Computed values

We ran r2SCAN+rVV10 on the (110) surface of Bi3S2Se2 (C2/m) and found that its surface energy is 0.15 J/m².
When the (100) surface of TiCoSi (Pnma) is calculated with r²SCAN, the surface energy is 2.60 J/m².
When the (10-1) surface of X2-Lu2O5Si (C2/c) is calculated with r²SCAN, the surface energy is 1.15 J/m².
We ran r²SCAN on the (11-24) surface of BiCuSr (P6_3/mmc) and found that its surface energy is 0.64 J/m².
We ran r²SCAN on the (111) surface of AlHf2Nb (Cmcm) and found that its surface energy is 2.20 J/m².
We ran r²SCAN on the (11-20) surface of Fe6Ge6Nb (P6/mmm) and found that its surface energy is 1.55 J/m².
When the (1-20) surface of Ba3O9Sb2Sr (P-1) is calculated with r²SCAN, the surface energy is 1.02 J/m².
We ran r²SCAN on the (001) surface of CuGeLi (P4/nmm) and found that its surface energy is 0.36 J/m².
We ran r2SCAN+rVV10 on the (011) surface of Cl4P2 (P-1) and found that its surface energy is 0.11 J/m².
We ran r²SCAN on the (113) surface of BaGdCuO2(BO3) (P4bm) (remark: may be polar) and found that its surface energy is 1.11 J/m².
When the (20-21) surface of As2SrZn2 (P-3m1) is calculated with r²SCAN, the surface energy is 0.59 J/m².
We ran PBEsol on the (110) surface of AuCuSn (I4/mmm) and found that its surface energy is 0.85 J/m².